Calculated properties

[LDA on r2SCAN+rVV10 geometries] t-HfO2 (110) slab in vacuum (P42/nmc, 3 cation layers), indexed with a = 3.6 Å, b = 3.6 Å, c = 5.2 Å, no adsorbates (remark: not checked against measurements; the film left that phase as it relaxed, and what it became depends on the search): excess energy per surface area (mean of both faces, relative to the crystal) = 1.674 J/m², energy relative to the bulk monoclinic (P21/c) phase = 1020.0 meV per cation, magnitude of the difference between its faces' vacuum levels = 0.01 eV
[LDA on r2SCAN+rVV10 geometries] a free-standing (001) film of 7 cation layers cut from polar orthorhombic (Pca21) ZrO2, polar axis c, bare, faces named by its polarization as cut (remark: not checked against measurements; the film left that phase as it relaxed, and what it became depends on the search): excess energy per surface area (mean of both faces, relative to the crystal) = 1.801 J/m², energy relative to the bulk monoclinic (P21/c) phase = 468.8 meV per cation, vacuum level at the polarization's positive face minus that at its negative face = 0.04 eV